DFT results

zinc germanium nitride (ZnGeN₂) (R3̄m) (ε_biax = +0.5% in the (101̄0) plane) was studied in r²SCAN, where its mean electron mass equals 0.35 m_e.
Within WC, calcite (calcium carbonate) (remark: doubtful) is found to have a mean electron mass of 2.20 m_e.
Within WC, trirutile-type magnesium tantalate (16 GPa) is found to have a mean electron mass of 1.32 m_e.
C₄Ge₃Ti (P3m1) was studied in GGA-PBE, where its mean electron mass equals 0.47 m_e.
BiSbTe₃ (Pmc2₁) was studied in GGA-PBE, where its mean electron mass equals 0.24 m_e.
Within GGA-PBEsol, GeSi₁₁ (C2) (sheared by +0.75% between the [100] and [010] axes) (remark: doubtful) is found to have a mean electron mass of 0.26 m_e.
BaCaMgO₆Te (F4̄3m) (with the lattice vectors of BaSrMgTeO₆) was studied in GGA-PBEsol, where its mean electron mass equals 0.35 m_e.
Within GGA-PBEsol, InN₄Sc₃ (Cmmm) (ε_biax = +1.2% in the (001) plane) is found to have a mean electron mass of 0.28 m_e.
AlGaLa₂O₆ (C2/m) (ε_biax = -0.5% in the (001) plane) was studied in LDA, where its mean electron mass equals 0.68 m_e.
Within PBEsol+D3, CdMgO₄Zn₂ (P1) is found to have a mean electron mass of 0.18 m_e.
Within GGA-PBEsol, O₆Pb₂SnTi (Pmm2) (4 GPa) is found to have a mean electron mass of 0.61 m_e.
Ge₂N₄Si (Cc) (ε_biax = -1% in the (001) plane) was studied in GGA-PBEsol, where its mean electron mass equals 0.31 m_e.